Simulation summary

According to LAK with a full core hole on r2SCAN geometries, an O atom (neighbours Ga at 1.78 Å (which has 4 O), Ga at 1.97 Å (6 O), Ga at 2.00 Å (6 O)) in glassy Ga2O3 (defect-free quenched configuration #8, spectral broadening 1 eV, measured ZnO peak used as the energy calibration standard) (remark: not checked against measurements; a learned potential made the glass) has a peak cross-section of the O K-edge absorption (1st of 3 peaks) of 1.19 Mb, a peak cross-section of the O K-edge absorption (2nd of 3 peaks) of 0.78 Mb and a peak cross-section of the O K-edge absorption (3rd of 3 peaks) of 0.42 Mb.
According to HSE06, a complex of P replacing Si and P replacing Ge in zinc-blende SiGe in F-43m, no. 216 (an ordered alloy, charge +1, spin 1/2, about C3v symmetry, nucleus: Ge with 4 Si at 2.40 Å, 5.98 Å from the atom with the most spin, mean of 3 alike) (remark: the isotropic part lacks core polarization) has an isotropic ⁷³Ge hyperfine coupling a of -7.97 MHz and an axial ⁷³Ge hyperfine coupling b (A∥ = a + 2b) of -0.51 MHz.
At the HSE06 level, interstitial O near the interfaces of Hf0.5Zr0.5O2 over SiO2 on Si(001) (interface 4, SiO2 against the lower (001) face of Si, 0.1 Å into the Si, bonded to 2 Si when charged 0, to 2 Si when charged -2) (remark: one site in one model; its depth differs with its charge) shows a net spin moment (charge state -2) of 0.00 μB, a length of the O atom's shortest bond, to Si (charge state -2) of 1.564 Å and an intrinsic atomic orbital (IAO) charge of the O atom (charge state -2) of -0.95 e.
At the r2SCAN on HSE06 geometries level, a complex of an interstitial H atom and Zn replacing Al in AlN (aluminium nitride) (charge -1, spin 1/2, about Cs symmetry, nucleus: N with 3 Al at 1.84 to 1.88 Å, 1 Zn at 2.04 Å and 1 H at 2.07 Å, 2.07 Å from the atom with the most spin, mean of 2 alike) (remark: this charge is never the stable one; the sign means little, as η is near 1) shows a quadrupole coupling eQVzz/h of ¹⁴N of 0.46 MHz.
At the r2SCAN+rVV10 level, the band of the antisymmetric deformation of CH3 bonded to C (mixed with the scissor of CH2 bonded to C and N; 4 modes per cell) at the reacting site after the step O-H* + SiMe3(NEt2) → O-SiMe2(NEt2)* + CH4 on α-cristobalite SiO2(101) with a single-silanol density of 4.9 nm⁻² (A_cell = 1.6 nm²) (remark: such values missed their lab check in r2SCAN+rVV10; the product may have lower forms) shows a harmonic wavenumber (intensity-weighted mean) of 1480 cm-1 and a harmonic wavenumber with D in place of H of 1066 cm-1.
According to RPBE on rescaled r2SCAN geometries, an added oxygen atom in amorphous Ru46W28N26 (not ZPE-corrected, mean across cells) (remark: not checked against measurements; the glass itself settled at a site, which makes this unsure; a most stable site has a host atom moved to another place, and a lower one may have been missed; leaves out a cell with no converged saddle; for H in metallic glasses such barriers are mostly above the measured ones; a learned potential made the glass) has an activation energy of diffusion of 1.99 eV.
According to r2SCAN, a complex of vanadium replacing Si and Be replacing Si in 4H-carborundum (4H polytype, charge -1, on the Si site with 4 C at 1.88 to 1.89 Å and the Si site with 4 C at 1.89 to 1.90 Å, atom: C with 1 V at 1.83 Å, 2 Si at 1.85 to 1.86 Å and 1 Be at 2.05 Å, 1.8 Å from the defect) has a Bader charge of C (ground state) of -2.15 e and a change in the Bader charge of C (from the perfect crystal) of 0.58 e.
At the LDA level, the polar orthorhombic Pca2_1 phase of HfO2 with 12.5% of its cations replaced by La clustered on neighbouring sites and 3.12% of its O sites vacant for charge compensation (lowest unconstrained ferroelectric switching pathway identified for 32 f.u., Hf28La4O62 supercell, zero external stress) (remark: not checked against measurements; the polar phase is strongly distorted) shows a switching barrier of 1.7 meV per formula unit.
According to r2SCAN, a regular O atom near the interface of amorphous SiO2 on β-Ga2O3(-201) (0.4 Å into the amorphous SiO2 from interface 1, total charge +1, reaction: O-H → H on another O, sought towards the channel's middle) (remark: one path at one site in one model; the reactants have a lower arrangement; not checked against measurements) has a forward barrier of 1.13 eV and a reaction energy (final less initial state) of 0.72 eV.
At the r2SCAN+rVV10 level, a C atom (bonded to 3 H and N; C-N 1.47 Å; one of 3 alike) of intact adsorbed HfCp(NMe2)3 on fluorine-passivated Si(100)-2×1 surface with a single F on every dimer atom (coverage = 0.85/nm2) (remark: partly dissociated, with a bond stretched by over 18%; at best metastable, as a reacted form is lower) shows a shortest bond length C-H of 1.09 Å, a longest bond length C-H of 1.10 Å and a height above the adsorbate-free surface's top heavy atom of 0.2 Å.
According to DD-r2SCAN, a complex of an interstitial F atom and Li replacing Zn in InGaZnO4 (indium gallium zinc oxide) in P2/m, no. 10 (ordered-cation model, N↑ − N↓ equivalent to 2 μB at q = 0 and 1 μB at q = -1) (remark: the same atoms are lower as another defect; such values missed their lab check) has an effective phonon energy (charge 0, along the 0/-1 configuration coordinate) of 26 meV, a relaxation energy (charge -1, from the geometry of charge 0) of 1.55 eV, a Huang Rhys factor (charge -1, from the geometry of charge 0) of 45 and an effective phonon energy (charge -1, along the 0/-1 configuration coordinate) of 31 meV.
At the HSE06 on r2SCAN geometries level, a Zn atom (bonded to 3 O; to 4 O without the defect; 1.86 Å from the defect) at an O vacancy (charge 0; the missing O was bonded to 1 Ga and 3 Zn; nearest metals Zn at 1.7 Å, Zn at 1.8 Å, Zn at 1.9 Å, Ga at 3.0 Å and Zn at 3.2 Å) in amorphous Ga-Zn oxide (Ga:Zn = 1:2) (remark: such values missed their lab check; a learned potential made the glass; includes a lasting rearrangement of the glass) shows a quadrupole coupling C_Q of ⁶⁷Zn of 13.2 MHz.
At the r2SCAN level, a Zn atom (bonded to 4 O; 3.96 Å from the defect) at an O vacancy (charge +2; the missing O was bonded to 1 In, 1 Ga and 1 Zn; nearest metals Zn at 2.5 Å, In at 2.8 Å, Ga at 2.9 Å, Ga at 3.2 Å and Zn at 3.3 Å) in In-Ga-Zn oxide (amorphous, 1:2:1 metal atomic ratio) (remark: such values missed their lab check; a learned potential made the glass) shows a quadrupole coupling C_Q of ⁶⁷Zn of 27.3 MHz and a field-gradient asymmetry η of 0.26.
At the HSE06 on r2SCAN geometries level, an O atom (bonded to 4 In; 3.29 Å from the defect) at an O vacancy (charge +2; the missing O was bonded to 3 In and 1 Zn; nearest metals Zn at 1.3 Å, In at 2.3 Å, In at 2.4 Å, In at 2.9 Å and Zn at 3.2 Å) in amorphous In-Zn oxide (In:Zn = 5:1) (remark: such values missed their lab check; a learned potential made the glass; includes a lasting rearrangement of the glass) shows a quadrupole coupling C_Q of ¹⁷O of -1.97 MHz.
At the LAK on r2SCAN geometries level, an O atom (neighbours Ga at 1.86 Å (which has 4 O), Ga at 1.93 Å (5 O), In at 2.24 Å (6 O); 2.55 Å from the defect) at interstitial H (charge -1; as H on metal; nearest metals Ga at 1.7 Å, Zn at 1.7 Å, Ga at 2.5 Å, In at 3.5 Å and In at 3.6 Å) in In-Ga-Zn oxide (amorphous, 2:3:1 metal atomic ratio) (remark: such values missed their lab check; a learned potential made the glass; usually not the lowest form at this charge; includes a lasting rearrangement of the glass) shows a quadrupole coupling C_Q of ¹⁷O of 3.17 MHz and a field-gradient asymmetry η of 0.65.
At the rev-vdW-DF2 level, Ru(10-11) with O at the transition state for inward diffusion (most weakly bound O adatom at a coverage of 15.1 atoms/nm² (10 per cell), the rest remaining adsorbed, between its most stable surface site and its most stable subsurface site within 2.15 Å of the surface) (remark: the highest saddle may be that of a move along the surface) shows a height of O above the clean surface's top atoms of 0.26 Å, a distance from O to the nearest Ru of 2.00 Å, a distance from O to the nearest O of 2.27 Å, a distance from O to the nearest other O of the layer of 2.27 Å and a Bader charge of O of -0.93 e.
At the r2SCAN+rVV10 level, Y-doped tetragonal HfO2 (P42/nmc, 12.5% cation substitution, 3.12% of O sites vacant for charge compensation) with dopants sequentially filling adjacent cation planes perpendicular to the b axis of the polar phase (relaxed lattice, Hf28Y4O62 simulation cell) (remark: not checked against measurements; the tetragonal cell is distorted, and is tetragonal only on average) shows a calculated band gap (counting any defect levels) of 4.79 eV.
According to PBEsol on HSE06 geometries, a complex of N replacing O and Mg replacing Ti in anatase titanium(IV) oxide (charge 0, spin 1/2, about Cs symmetry, nucleus: O with 1 N at 1.36 Å and 3 Ti at 2.06 to 2.60 Å, 1.36 Å from the atom with the most spin) has an isotropic ¹⁷O hyperfine coupling a of -14.4 MHz, an axial ¹⁷O hyperfine coupling b (A∥ = a + 2b) of -52.8 MHz, a quadrupole coupling eQVzz/h of ¹⁷O of -9.34 MHz and a net spin on the atom (in its Voronoi cell) of 0.307 electrons.
At the r2SCAN level, an O atom (bonded to 3 In and 1 Ga; 3.52 Å from the defect) at interstitial H (charge -1; as H on metal; nearest metals Zn at 1.7 Å, In at 1.9 Å, In at 2.2 Å, In at 2.8 Å and In at 3.2 Å) in amorphous In-Ga-Zn oxide (In:Ga:Zn = 3:1:2) (remark: not checked against measurements; a learned potential made the glass; usually not the lowest form at this charge; without the cell's charged background, about 0.2 eV higher per unit of positive charge; with the core hole its sign may differ) shows an initial-state O 1s binding-energy shift (relative to its element's mean in the defect-free film) of -0.28 eV and an initial-state O 1s binding-energy shift (relative to the same atom without the defect) of -0.01 eV.
According to LDA, polar orthorhombic (Pca21) ZrO2 with uncompensated vacancies on 3.12% of the O sites ((001) film at -2% biaxial strain, Zr32O62 cell, uniform polarization reversal with the polar and spacer layers swapping roles) (remark: the same calculation in r2SCAN+rVV10 missed its lab check; an electronic state is unsure; real films switch at far lower fields) has an intrinsic coercive field from the path's steepest slope (forward) of 11.2 MV/cm and an intrinsic coercive field from the path's steepest slope (backward) of 10.2 MV/cm.
At the r2SCAN level, a complex of P replacing Si and Al replacing Si in zircon-type hafnium(IV) silicate (q = 0) (remark: such values missed their lab check) shows an initial-state O 1s binding-energy shift from the perfect crystal (one atom 4.1 Å from the defect's centre) of -0.03 eV and an initial-state O 1s binding-energy shift from the perfect crystal (one atom 4.2 Å from the defect's centre) of 0.08 eV.
At the HSE06 on r2SCAN geometries level, a Zn atom (bonded to 5 O; 3.77 Å from the defect) at an O vacancy with one H 3.7 Å away (charge +1; as H on metal; the missing O was bonded to 3 In and 1 Zn; the metals nearest to the vacant site are Zn at 1.6 Å, In at 2.1 Å, In at 2.6 Å, Zn at 3.0 Å and In at 3.0 Å) in In-Ga-Zn oxide (amorphous, 5:1:3 metal atomic ratio) (remark: such values missed their lab check; a learned potential made the glass) shows a quadrupole coupling C_Q of ⁶⁷Zn of 17.1 MHz.
According to RPBE, W at the coincidence interface of Cu(111) with Si-terminated 3C-SiC(111) (one solute atom per 0.72 nm², matched at 13:9 surface cells, rotated by 13.9°, SiC strained by -1.4% and -1.4%) (remark: the same calculation in r2SCAN missed its lab check; an idealized interface, with no sites tried inside the SiC; the conductor would break within itself first) has a Rice-Wang change in the work of separation per solute atom (negative if embrittling) (solute on the Cu fracture surface) of 0.90 eV.
According to r2SCAN molecular dynamics, the recoil ejection of NH3 from the surface of initially bare β-Si3N4(10-10), then modified (added HF: 6.8 per nm²) (NH3 given 0.4899 eV along the outward surface normal as one unit, without covalent bonds to the substrate, N 0.69 Å beneath the top atom, 1.32 nm² cell, T = 0 K, one MD run) (remark: may be off, as the trajectory didn't conserve energy well) has a force pulling the NH3 back (at 22.3 fs) of 0.20 eV/Å and a force pulling the NH3 back (at 47.8 fs) of 0.23 eV/Å.